DFT results

BiSc6Se3 (P21/m)
functional: r2SCAN meta-GGA
shear modulus: 32 GPa
Young's modulus: 83 GPa

HfNb3C4 (R-3m)
functional: r2SCAN meta-GGA
shear modulus: 211 GPa
Young's modulus: 512 GPa

La₂O₄TeTh (#123)
functional: r2SCAN meta-GGA
shear modulus: 50 GPa
Young's modulus: 129 GPa

intermetallic LuPt (#62)
functional: r2SCAN meta-GGA
shear modulus: 38 GPa
Young's modulus: 102 GPa

magnesium cadmium telluride (MgCd₂Te₃) (#119)
functional: r2SCAN+rVV10
shear modulus: 13 GPa
Young's modulus: 36 GPa

Ag₂S₂SeSn (#36)
functional: r2SCAN+rVV10
shear modulus: 11 GPa
Young's modulus: 30 GPa

copper gallium molybdenum oxide (Cu₈Ga₇MoO₁₆) (#1)
functional: r2SCAN meta-GGA
shear modulus: 33 GPa
Young's modulus: 91 GPa

intermetallic Ca₅Sn₂ (#66)
functional: r2SCAN meta-GGA
shear modulus: 19 GPa
Young's modulus: 48 GPa